Computed values

Crystal & System & experiment & Functional & Unit-cell parameter a [Å] & ρ_calc [g/cm³] & Mean distance to the closest neighbouring atom [Å] & Shortest S–neighbor distance in the first coordination shell [Å] & Distance from S to its farthest first-shell neighbor [Å] & Volume strain εV [%] \\
\hline
NaCl-type YS & at 3 GPa & YS (Fm-3m) at ambient pressure: density = 4.95 g/cm³; YS (NaCl type, Fm-3m) at ambient pressure: a = 5.493 Å (298 K) & DFT-PBEsol & 5.408 & 5.079 & 2.704 & 2.704 & 2.704 & -2.695 \\